Simulation summary

Ag4 Al5 Cu1 (space group No. 187), uniaxial ε_[0001] = -2.25%, ε_⊥ = 0 / LDA / electronic DOS in a window of about ±0.2 eV centered on the Fermi energy: 0.266 states/eV per atom
Nb2Si3C3Sn2 (space group P3m1) / LDA / electronic DOS in a window of about ±0.2 eV centered on the Fermi energy: 0.674 states/eV per atom